formula; functional; remark; dissociation energy D_0 [eV]
gas-phase fragmentation of precursor ion Mo(OH)2⁺ to product ion Mo(OH)⁺ and neutral OH; ωB97M-V//ωB97X-D3(BJ); not checked against measurements; 4.60
gas-phase fragmentation of the Li(OH)⁻ anion to Li⁻ + OH; ωB97M-V//ωB97X-D3(BJ); "not checked against measurements; more diffuse functions might bind the anion more"; 3.99
gas-phase dissociation ScCl2(NHMe)⁺ → ScCl(NHMe) + Cl⁺; ωB97M-V//ωB97X-D3(BJ); not checked against measurements; 9.67
the gas-phase dissociation MoCpMe(CO)⁻ → MoMe(CO)⁻ + Cp; ωB97M-V//ωB97X-D3(BJ); "not checked against measurements; a ground state's spin is unsure"; 4.27
gas-phase fragmentation of precursor ion BH2(NCO)⁺ to product ion BH2⁺ and neutral NCO; ωB97M-V//ωB97X-D3(BJ); not checked against measurements; 3.52
gas-phase dissociation AlMe2(NSi2H6)⁻ → AlMe(NSi2H6) + CH3⁻; ωB97M-V//ωB97X-D3(BJ); not checked against measurements; 3.75
WCl5(OH2)⁺ → H2O⁺ + WCl5 (gas phase); ωB97M-V//ωB97X-D3(BJ); "not checked against measurements; a structure keeps a stray imaginary mode"; 4.70
removal of one neutral fluorine atom from gaseous TiHF⁻ to leave TiH⁻; ωB97M-V//ωB97X-D3(BJ); "not checked against measurements; a ground state's spin is unsure; spin-contaminated"; 6.33